DFT results

Calculations on Cs₃Li₄O₈RbSi₂ (#1) with HSE (remark: doubtful: it includes the strain energy of another functional's geometry) yield an enthalpy of mixing ΔH_mix from the P1̄ end members Rb₂Li₂SiO₄ and Cs₂Li₂SiO₄ of 1.260 meV atom⁻¹.
Calculations on CsLi₂O₄RbSi (#2) with PBE0 (remark: doubtful: it includes the strain energy of another functional's geometry) yield an enthalpy of mixing ΔH_mix from the P1̄ end members Rb₂Li₂SiO₄ and Cs₂Li₂SiO₄ of -2.321 meV atom⁻¹.